## BiSb2S5 in P-1
r²SCAN+rVV10 results
ρ_calc: 5.15 g/cc
energy relative to competing phases: 25 meV/atom
cohesive energy: 3.26 eV/atom
DOS at EF: 0.02 per eV per atom

## CoAlO₃ (cobalt aluminum oxide) in R32, #155, non-spin-polarized
r2SCAN results
ρ_calc: 5.25 g/cc
cohesive energy: 5.66 eV/atom

## GeSi₂Te₅ in P1̄, #2
r²SCAN+rVV10 results
ρ_calc: 4.76 g/cc
energy relative to competing phases: 44 meV/atom
cohesive energy: 3.31 eV/atom

## HfTiSbSe₆ in C2/m, #12
r²SCAN+rVV10 results
ρ_calc: 5.98 g/cc
energy relative to competing phases: 36 meV/atom
cohesive energy: 4.40 eV/atom

## LaMnHfO₅ (lanthanum manganese hafnium oxide) in Pna2₁, #33
r²SCAN+U results
ρ_calc: 7.11 g/cc
energy relative to competing phases: 59 meV/atom

## Zn₃SnO₅ (zinc tin oxide) in Pmma, #51
r²SCAN+rVV10 results
ρ_calc: 6.14 g/cc
energy relative to competing phases: 87 meV/atom
cohesive energy: 4.20 eV/atom

## CrAuAl2 in R3m
r2SCAN results
ρ_calc: 7.59 g/cc
energy relative to competing phases: 18 meV/atom
cohesive energy: 3.87 eV/atom
DOS at EF: 0.25 per eV per atom

## Hf₃O₄ (hafnium oxide) in P2₁, #4
r2SCAN results
ρ_calc: 10.99 g/cc
energy relative to competing phases: 75 meV/atom
cohesive energy: 7.54 eV/atom
DOS at EF: 0.07 per eV per atom